When the reaction PHC(CH3)3* → PH2* + CH2C(CH3)2(g) (β-hydride elimination; the group's β H atom goes to the P atom that bore the alkyl) at the two atoms of one dimer (Ge-PHC(CH3)3 and Ge-H) on otherwise H-passivated Ge(001)-2×1 surface (surface cell area 2.56 nm²) is calculated with rev-vdW-DF2//r²SCAN+rVV10 (remark: not checked against measurements), the ΔE_rxn (separated products) is 1.12 eV, the E_rxn, adsorbed final state, no desorption is 0.95 eV and the product desorption energy is 0.17 eV. We ran DFT-HSE06 on Cd on C's site in C (Fd-3m) (charge +1, spin 3/2, about Td symmetry, nucleus: C with 4 C at 1.49 to 1.56 Å, 1.49 Å from the atom with the most spin, mean of 12 alike) and found that its isotropic ¹³C hyperfine coupling constant is -5.71 MHz, its ¹³C anisotropic hyperfine parameter b (A∥ = a + 2b) is 0.79 MHz, its net spin within the atom's Voronoi cell is 0.009 electrons, its s-projected spin magnetization within the atom's PAW sphere is -0.002 electrons and its p-orbital spin population in the atom's PAW sphere is -0.002 electrons. When one sulfur atom introduced into the amorphous Ta₃₆Si₁₄N₅₀ structure (in one cell, at the most stable site, with nearby atoms Ta 2.42, Ta 2.44, Ta 2.47, Ta 2.51, N 2.72, N 2.75, Si 2.76 Å away, without zero-point energy) is calculated with DFT-r2SCAN (remark: not checked against measurements; a cell of the glass isn't fully settled; a most stable site has a host atom moved to another place, and a lower one may have been missed; a learned potential made the glass), the dissolution energy per atom from gaseous triplet S₂ at the most stable site is -1.27 eV. We ran DFT-PBEsol on the band of the antisymmetric W-F stretch of F bonded to W (the higher in wavenumber of 2 such; 2 modes per cell) at the reacting site after the step O-WF5* + H2O → O-WF4(OH)* + HF (earlier: WF6 binds at O-H and loses F as HF) on amorphous InGaZnO₄ surface with 6.9 OH groups per nm² (1.2 nm² supercell) (remark: not checked against measurements; one small patch, and a learned potential made the glass; the product may have lower forms; less sure, as it couples to atoms that were held; rough, from few k-points) and found that its IR intensity per cell summed over both in-plane directions is 280 km/mol. When hexafluoroacetylacetone (enol) adsorbed on GaN(0001), with NH2 on three in four of the top Ga atoms and NH3 on the rest (adsorbed without dissociation, 0.95/nm²) is calculated with r²SCAN+rVV10 (remark: not checked against measurements; the slab has an unscreened polarization field; at best metastable, as a reacted form is lower in r2SCAN+rVV10), the adsorption energy (negative if bound) is -0.74 eV. When an ordered monolayer of the sulfonic acid C6H6O3S (R-SO3H → RSO3* + ½ H2, R = phenyl) on bare Rh(111) (3.22 molecules per nm², 1 per cell) is calculated with r²SCAN+rVV10 on rev-vdW-DF2 geometries (remark: this kind of calculation missed its lab check; such changes were mostly too negative), the work function shift ΔΦ on coating is -2.48 eV. When the reaction H2* → 2 H* on Al-terminated Al3Ta(110) precovered with 21.5 H per nm² (1.4 nm² cell) is calculated with optB88-vdW//rev-vdW-DF2 (remark: the same calculation in rev-vdW-DF2 missed its lab check on clean surfaces' barriers; the layer rearranges into a higher form than its reference, and a lower one may exist; the barrier may be too high, as the path starts above the reactants' lowest state; the layer is metastable; the products may have a lower form, or attract), the reverse reaction barrier with respect to separately adsorbed products is 0.68 eV. When a native C interstitial complexed with a substitutional Ti impurity at the Si site in 4H-silicon carbide (P6₃mc, no. 186) (most favourable atomic arrangement for each defect charge) is calculated with DFT-r2SCAN (remark: not checked against measurements), the lowest eigenvalue of the elastic dipole tensor in charge state -1, with the Fermi level at the VBM (positive for lattice expansion) is 13.2 eV, the intermediate principal value of the elastic dipole tensor (positive = expansive) for charge state -1, Fermi level at the VBM is 19.3 eV and the maximum eigenvalue of the elastic dipole tensor P_ij for q = -1 and E_F = E_VBM (positive = expansive) is 41.3 eV. When a struck Sb lattice atom in aluminum antimonide (AlSb) (F-43m, no. 216) (PKA coordinated by 4 Al, 144-atom supercell, 0 K, recoil direction [0.17 -1 0.01], 48° from the direction to a bonded neighbor, impact parameter 1.8 Å with the Al atom 4.8 Å ahead, single trajectory, PKA energy 14.3 eV) is calculated with r²SCAN molecular dynamics, the E_kin of the PKA at 7.57 fs is 13.73 eV, the E_kin of the PKA at 9.98 fs is 13.34 eV, the E_kin of the PKA at 14.92 fs is 12.35 eV, the E_kin of the PKA at 22.73 fs is 10.66 eV, the E_kin of the PKA at 34.12 fs is 8.70 eV and the E_kin of the PKA at 53.52 fs is 6.36 eV. We ran r²SCAN ΔSCF on r²SCAN+rVV10 geometries on a C atom (in C6H17HfN2O; bonded to 2 H, N and C; one of 2 alike) of the adsorbed product of the step O-Hf(NEtMe)3* + H2O → O-Hf(NEtMe)2(OH)* + HNEtMe (earlier: Hf(NEtMe)4 binds at O-H and loses NEtMe as HNEtMe) on surface-hydroxylated m-ZrO₂(-111) (4.5 OH_br/nm²) (coverage = 0.75/nm2) (remark: not checked against measurements; the product may have lower forms) and found that its C 1s binding energy shift relative to C bonded to 2 H, N and C in gas-phase Hf(NEtMe)4 is -0.50 eV, its initial-state C 1s binding-energy shift with respect to C bonded to 2 H, N and C in the gas-phase Hf(NEtMe)4 molecule is 0.24 eV and its final-state part of the C 1s CLS vs. C bonded to 2 H, N and C in gas-phase TEMAH is -0.74 eV. We ran rev-vdW-DF2 on Co(CO)₃(NO)* ⟶ Co(CO)₂(NO)* + CO* on Al/Co-terminated CoAl(110) with a CH₃CH(CH₂)CH₃ areal density of 2.2 per nm² (0.91 nm² surface supercell) (remark: the saddle is mainly another motion than the bond's breaking) and found that its d(Co–C) at the transition state for the bond being cleaved is 1.95 Å, its transition-state imaginary-mode wavenumber with immobile slab atoms, sign dropped is 39 cm^-1, its net QTAIM charge on the adsorbate in the transition state is -1.72 e and its zero-point energy contribution to the forward activation barrier is -0.01 eV. We ran DFT-r2SCAN on the 12 In atoms in amorphous ternary oxide containing indium and gallium in a mole ratio of 1 to 5 (quenched, defect-free, sample ID 8) (remark: such values missed their lab check, which had only other elements; a learned potential made the glass) and found that its all-site mean magnitude of C_Q (e²qQ/h) for ¹¹⁵In is 222 MHz, its magnitude of the ¹¹⁵In quadrupole coupling constant C_Q averaged over the 5 atoms with 5 O nearest neighbors is 226 MHz and its magnitude of the ¹¹⁵In quadrupole coupling constant C_Q averaged over the 6 atoms with 6 O nearest neighbors is 217 MHz.